C3CrSi28 (I-43m, no. 217)
functional: B3LYP
formation energy: 0.22 eV/atom

Ca4N4Ru (P-1, no. 2)
functional: r²SCAN
volume: 15.2 Å³/atom

Ga2GeN4Zn (I-42m, no. 121)
functional: a search for surface states (r2SCAN)
computed intrusion of empty surface bands into the bulk gap: 0.06 eV
computed in-gap extent of occupied surface states above the bulk VBM: 0.20 eV
computed total extent of surface states into the band gap: 0.26 eV

CoNa2O7P2 (P-42_1m, no. 113)
functional: r2SCAN+U
computed minimum direct band gap: 4.20 eV

Bi3O6Sc (R-3, no. 148), spin-paired calculation
functional: r2SCANh
volume: 16.0 Å³/atom

N4NbTi4 (I4/m, no. 87), (001) slab
functional: r²SCAN
r2SCAN-calculated energy of nondissociative adsorption of H2: -0.12 eV

Pd4InAs (Pmc21)
functional: r²SCAN
incompressibility: 124 GPa

Cr3Ir7 (C2/m, no. 12)
functional: r²SCAN
formation energy of the most stable exchange antisite pair: 0.25 eV

orthorhombic MgGeN2 (Pna21)
functional: HSE06
HSE06 bulk modulus: 165 GPa
shear modulus (HSE06): 94 GPa
HSE06 Young's modulus: 236 GPa

pyrophanite (MnO3Ti) (R-3, no. 148)
functional: r2SCAN0
magnetization M: 0.00 μB/atom

Bi2HgPu (P4/mmm, no. 123)
functional: r²SCAN
magnetization M: 0.00 μB/atom

Cs2HgPd2 (R-3m, no. 166)
functional: r2SCAN+rVV10
volume: 41.0 Å³/atom

Al2SeTe2 (Cc, no. 9)
functional: r2SCAN+rVV10
formation energy: -0.67 eV/atom

Ca(AsF6)2 (P-4m2), (001) surface
functional: HSE06, as a correction to r2SCAN+rVV10
IP (HSE06): 12.19 eV
HSE06 electron affinity of the most stable surface: 3.98 eV

Al2HfO5 (Cmcm, no. 63), Ni substituting for Al
functional: the study of a defect (r2SCAN, against HSE06's band edges)
defect formation energy E_f (EF at midgap, most favorable chemical potentials): -0.42 eV

As3GeSi2 (C2/m, no. 12)
functional: r²SCAN
magnetization M: 0.00 μB/atom